Calculated properties

aqueous-phase scission of the germanium–oxygen bond in GeF<sub>3</sub>-OGe(OH)<sub>3</sub> (a molecular model for GeO<sub>2</sub>) by H<sub>2</sub>O<sub>2</sub> (whose oxygen–oxygen bond stays intact), 3 further explicit waters, etchant at 1 mol/L, associative path
functional: ωB97M-V/SMD//B3LYP-D4
remark: this method missed its lab check
gas-phase electronic term ΔE‡_gas of the Gibbs energy of activation at 25 °C: 86.6 kJ/mol
implicit solvation term in ΔG‡ (25 °C): -35.8 kJ/mol
zero-point energy contribution to the Gibbs free energy of activation at 25 °C: -3.8 kJ/mol
thermal enthalpy term ΔH‡_therm of the Gibbs energy of activation at 25 °C: -0.5 kJ/mol
entropic contribution (−TΔS‡) to the Gibbs free energy of activation at 25 °C: 0.1 kJ/mol

intermediate of the gas-phase ligand exchange Mo(CH2CHCH2)Cp(CO)2 + Al(CH3)2Cl → MoCpCl(CO)2 + Al(CH2CHCH2)(CH3)2, singlet, with both the old and the new bonds
functional: PW6B95-D3(BJ)//ωB97X-D3(BJ)
remark: not checked against measurements
enthalpy change from the free reactants at 298 K: 8.1 kJ/mol

amorphous In-Zn oxide (In:Zn = 1:5), Zn atom (bonded to 4 O; to 5 O without the defect; 2.55 Å from the defect) at interstitial H (charge -1; as a hydroxyl; nearest metals Zn at 2.5 Å, Zn at 2.5 Å, Zn at 2.6 Å, Zn at 2.7 Å and In at 2.9 Å)
functional: LAK on r²SCAN geometries
remark: such values missed their lab check; a learned potential made the glass; it may ionize in a larger cell; metals trap two of the electrons, and in HSE06 such forms are almost never as stable as charge +1; includes a lasting rearrangement of the glass
⁶⁷Zn C_Q: 34.6 MHz

Mg-substituted wurtzite ZnS (4.17% cation-site substitution), stress-free, one quasi-random Zn46Mg2S48 cell, single domain
functional: DFT (LDA)
remark: not checked against measurements
piezoelectric stress constant e33: 0.22 C m⁻²
piezoelectric stress constant e31: -0.18 C m⁻²
piezoelectric stress constant e15: -0.12 C m⁻²
e31,f: -0.24 C m⁻²